At the HSE06 ΔSCF level, a Si atom (bonded to 2 O at 1.64 to 1.68 Å, 1 C at 1.94 Å and 1 Si at 2.52 Å; 1.5 Å from the defect's centre; 0.9 Å into the amorphous SiO2 from the interface) at an O vacancy (charge 0; 2.2 Å into the amorphous SiO2 from the interface) in a stack of SiO$_2$ on a 4H-SiC(11-20) substrate (remark: atoms' shifts narrowly missed their lab check; one small model of the interface; the frozen core made Si's shifts 12% too large in test molecules) shows a defect-induced shift in the Si 2p binding energy of the same atom of -0.41 eV.

At the r2SCAN ΔSCF on HSE06 geometries level, a Si atom (bonded to 4 Si at 2.31 to 2.36 Å; 2.4 Å from the defect's centre; 4.8 Å into the Si from the interface) at a Si vacancy (charge +1; spin moment 1 μB; 3.4 Å into the Si from the interface) in a stack of atomistic model 3 of SiO$_2$ on the (001) surface of silicon (remark: atoms' shifts narrowly missed their lab check; one small model of the interface; the mean of any spin-split line; atoms move off their sites; the defect has rebonded away from its first site; the frozen core made Si's shifts 12% too large in test molecules) shows a Si 2p binding energy shift with respect to the average in the interior of defect-free silicon of 0.12 eV.

At the PBEsol ΔSCF on HSE06 geometries level, a Si atom (bonded to 4 N at 1.69 to 1.81 Å; 1.7 Å from the defect's centre; 3.0 Å into the amorphous Si3N4 from the interface at the N face (000-1) of Al0.25Ga0.75N) at an N vacancy (charge +3; 4.0 Å into the amorphous Si3N4 from the interface at the N face (000-1) of Al0.25Ga0.75N) in a stack of Si3N4 on the polar faces of Al0.25Ga0.75N (remark: atoms' shifts narrowly missed their lab check; one small model of the interface; the frozen core made Si's shifts 12% too large in test molecules) shows a defect-induced shift in the Si 2p binding energy of the same atom of 1.95 eV, a Si 2p chemical shift due to initial-state effects, relative to the same atom in the defect-free system of 2.01 eV and a final-state relaxation contribution to the Si 2p BE shift vs. the same atom with no defect of -0.06 eV.

According to PBEsol ΔSCF on HSE06 geometries, a Si atom (bonded to 3 O at 1.63 to 1.67 Å and 1 Si at 2.48 Å; 1.3 Å from the defect's centre; 5.3 Å into the amorphous SiO2 from the other interface) at an O vacancy (charge 0; 5.1 Å into the amorphous SiO2 from the interface) in a stack of Si$_3$N$_4$ with an overlayer of SiO$_2$ (remark: atoms' shifts narrowly missed their lab check; one small model of the interface; the frozen core made Si's shifts 12% too large in test molecules) has a defect-induced shift in the Si 2p binding energy of the same atom of -0.54 eV, a Si 2p chemical shift due to initial-state effects, relative to the same atom in the defect-free system of -0.04 eV and a final-state relaxation contribution to the Si 2p BE shift vs. the same atom with no defect of -0.50 eV.

At the HSE06 ΔSCF level, a Si atom (bonded to 1 H at 1.45 Å and 3 O at 1.63 to 1.64 Å; bonded to the added H; 0.6 Å into the amorphous SiO2 from the interface) at interstitial H (charge -1; 1.5 Å into the amorphous SiO2 from the interface) in a stack of amorphous SiO$_2$ capped with amorphous HfO$_2$ (remark: atoms' shifts narrowly missed their lab check; one small model of the interface; the frozen core made Si's shifts 12% too large in test molecules) shows a Si 2p chemical shift from the average binding energy in the bulk-like region of the amorphous SiO$_2$ in the absence of the defect of -1.66 eV.

According to HSE06 ΔSCF, a Si atom (bonded to 3 O at 1.63 to 1.66 Å and 1 Si at 2.56 Å; 1.4 Å from the defect's centre; 3.2 Å into the amorphous SiO2 from the interface) at an O vacancy (charge 0; 2.2 Å into the amorphous SiO2 from the interface) in a stack of film of SiO$_2$ on (001) Si$_{0.75}$Ge$_{0.25}$ fully strained to Si (remark: atoms' shifts narrowly missed their lab check; one small model of the interface; the alloy is an ordered stand-in; the frozen core made Si's shifts 12% too large in test molecules; includes this model's interface dipole) has a ΔE$_B$(Si 2p) with respect to the mean E$_B$ inside the Si$_{0.75}$Ge$_{0.25}$ without the defect of 3.72 eV.

At the r2SCAN ΔSCF level, an Au–Se defect pair (AuSi–SeSi) in diamond cubic Si in Fd-3m, No. 227 (charge -1, atom: Si with 3 Si at 2.32 to 2.33 Å and 1 Au at 2.34 Å, 2.3 Å from the defect) (remark: such values missed their lab check; one k-point can split like atoms by about 0.3 eV; the frozen core may make Si's shifts 10 to 20% too large) shows a Si 2p BE shift vs. pristine crystal of -1.06 eV, an initial-state term of ΔE$_B$(Si 2p) (defective minus perfect crystal) of -1.03 eV and a core-hole screening component of the silicon 2p XPS chemical shift vs. the defect-free crystal of -0.03 eV.

According to r2SCAN ΔSCF on HSE06 geometries, a Si atom (bonded to 3 O at 1.59 Å and 1 H at 1.64 Å; bonded to the added H; 5.7 Å into the amorphous SiO2 from the interface) at an O vacancy with added H (charge +1; 5.7 Å into the amorphous SiO2 from the interface) in a stack of atomistic model 2 of the all-amorphous SiO$_2$-on-InGaZnO$_4$ stack (remark: atoms' shifts narrowly missed their lab check; one small model of the interface; a final state kept from drawing electrons into an empty level; the frozen core made Si's shifts 12% too large in test molecules) has a defect-induced shift in the Si 2p binding energy of the same atom of 1.52 eV.